Computed values

lithium metasilicate-type Li2SiO3(100) with an Au(111) overlayer by r2SCAN+rVV10 (remark: this method failed a lab check: a work of adhesion's change between two substrates) → work of interfacial separation per unit area 0.51 J m⁻², work of adhesion (lesser of the work of separation and twice the metal surface energy) 0.51 J m⁻², contact angle 126 deg
P4/mbm Hf3Si2(100) on P42/mnm SnO2(100) by r2SCAN+rVV10 (remark: this method failed a lab check: work of separation) → interface separation energy 3.74 J m⁻²
NbSe2(0001) (P6_3/mmc) deposited on W(110) (Im-3m) by r2SCAN+rVV10 → interface separation energy 2.14 J m⁻², minimum interfacial distance 2.54 Å, Φ(NbSe2) − Φ(W) 0.79 eV
NdGa2(0001) (P6/mmm) deposited on NbGe2(0001) (P6_222) by r2SCAN+rVV10 → interface separation energy 2.61 J m⁻², minimum interfacial distance 2.83 Å, Φ(NdGa2) − Φ(NbGe2) -0.99 eV
Cu2HgSiTe4(001) (I-42m) deposited on MgO(100) (Fm-3m) by r2SCAN+rVV10 → interface separation energy 0.55 J m⁻², minimum interfacial distance 2.05 Å, interface dipole Δ 1.03 eV
andalusite-type Al2SiO5(101) with a CoAl(110) overlayer by r2SCAN+rVV10 (remark: this method failed its lab check) → work of interfacial separation per unit area 0.97 J m⁻², work of adhesion (lesser of the work of separation and twice the metal surface energy) 0.97 J m⁻², contact angle 130 deg
CdTe(110) (F-43m) deposited on Cu3TaS4(110) (P-43m) by r2SCAN+rVV10 → interface separation energy 0.59 J m⁻², minimum interfacial distance 2.45 Å, interface dipole Δ 0.24 eV
InN(10-10) (P6_3mc) deposited on BAs(111)B (F-43m) by r2SCAN+rVV10 → interface separation energy 2.98 J m⁻², minimum interfacial distance 1.47 Å, interface dipole Δ -0.69 eV
Cu(111) (Fm-3m) deposited on W(111) (Im-3m) by r2SCAN+rVV10 → interface separation energy 3.67 J m⁻², minimum interfacial distance 2.39 Å, Φ(Cu) − Φ(W) 0.58 eV
TiSi2(010) (Fddd) deposited on Ge2Sb2Te5(0001) (P-3m1) by r2SCAN+rVV10 (remark: this method failed a lab check: work of separation) → interface separation energy 0.95 J m⁻²
wurtzite-type AlN(10−10) with a Zn(0001) overlayer by r2SCAN+rVV10 (remark: this method failed its lab check) → work of interfacial separation per unit area 1.34 J m⁻², work of adhesion (lesser of the work of separation and twice the metal surface energy) 1.15 J m⁻², contact angle 0 deg
R-3m Bi2GeTe4(0001) on Fm-3m PbF2(111) by r2SCAN+rVV10 → interface separation energy 0.34 J m⁻², minimum interfacial distance 3.56 Å, interface dipole Δ 0.04 eV
ThIr5(10-10) (P6/mmm) deposited on Cr2AlC(0001) (P6_3/mmc) by r2SCAN+rVV10 → interface separation energy 4.80 J m⁻², minimum interfacial distance 2.22 Å, Φ(ThIr5) − Φ(Cr2AlC) 0.88 eV
TaSe3(001) (P2_1/m) deposited on TiSe(10-10) (P6_3/mmc) by r2SCAN+rVV10 → interface separation energy 0.70 J m⁻², minimum interfacial distance 2.69 Å, Φ(TaSe3) − Φ(TiSe) 1.61 eV
BaNbO3(110) (Pm-3m) deposited on CuInSe2(110) (I-42d) by r2SCAN+rVV10 (remark: this method failed a lab check: work of separation) → interface separation energy 1.14 J m⁻²
ZnSnP2(100) (I-42d) deposited on AlAs(100) (F-43m), lattice match 2 by r2SCAN+rVV10 → interface separation work (W_sep) 2.37 J m⁻², minimum distance across the interface 2.37 Å, interface dipole Δ -0.79 eV
LaFeO3(001) (Pnma) deposited on CaP(10-10) (P-62m) by r2SCAN+rVV10 → interface separation energy 2.10 J m⁻², minimum interfacial distance 2.21 Å, interface dipole Δ 1.00 eV
Ni3S2(10-11) (R32) deposited on BiInO3(110) (Pna2_1) by r2SCAN+rVV10 (remark: this method failed a lab check: work of separation) → interface separation energy 0.68 J m⁻²
Sc-terminated aluminium diboride-type ScB2(0001) with a Sb(0001) overlayer by r2SCAN+rVV10 → work of interfacial separation per unit area 1.55 J m⁻², contact angle 0 deg, interfacial distance 2.40 Å
Mg2Ge(110) (Fm-3m) deposited on Cu2GeS3(010) (Cc) by r2SCAN+rVV10 → interface separation energy 1.22 J m⁻², minimum interfacial distance 2.39 Å, interface dipole Δ -1.09 eV
Rh(111) (Fm-3m) deposited on MoS2(0001) (R3m) by r2SCAN+rVV10 (remark: this method failed a lab check: work of separation) → interface separation energy 1.61 J m⁻²
Nb-terminated aluminium diboride-type NbB2(0001) with an Al(111) overlayer by r2SCAN+rVV10 → work of interfacial separation per unit area 4.05 J m⁻², work of adhesion (lesser of the work of separation and twice the metal surface energy) 2.06 J m⁻², contact angle 0 deg, interfacial distance 2.28 Å
BaWO4(101) (I4_1/a) deposited on Sb2Te3(0001) (R-3m) by r2SCAN+rVV10 → interface separation energy 0.28 J m⁻², minimum interfacial distance 3.24 Å, interface dipole Δ -0.43 eV
X1 oxyorthosilicate-type La2SiO5(−101) with a Cu(001) overlayer by r2SCAN+rVV10 (remark: this method failed a lab check: a work of adhesion's change between two substrates) → work of interfacial separation per unit area 1.02 J m⁻², work of adhesion (lesser of the work of separation and twice the metal surface energy) 1.02 J m⁻², contact angle 120 deg